Calculated properties

- α-AlF3(01-12), six-coordinated site, top Al atom (originally bonded to 6 F) carrying 2 SCH3 (the surface has 2 F fewer), 1.92 nm² cell: r²SCAN+rVV10 QTAIM charge of the Al atom 2.56 e, summed ligand Bader charge -1.43 e, displacement of the Al atom toward the vacuum -0.06 angstrom, bond length from the Al atom to its nearest bonded surface atom 1.81 angstrom, number of unbroken bonds between the Al atom and the surface 4